amorphous InGaZnO4 (cooled at 270 K/ps), Ga atom (bonded to 4 O; 3.48 Å from the defect) at an O vacancy (charge 0; the missing O was bonded to 1 In, 1 Ga and 1 Zn; nearest metals Zn at 1.3 Å, Ga at 2.0 Å, In at 2.4 Å, Ga at 3.2 Å and Ga at 3.5 Å) by DFT-r2SCAN (remark: not checked against measurements; a learned potential made the glass; with the core hole its sign may differ) → initial-state Ga 1s binding-energy shift (relative to its element's mean in the defect-free film) 0.01 eV, initial-state Ga 1s binding-energy shift (relative to the same atom without the defect) -0.16 eV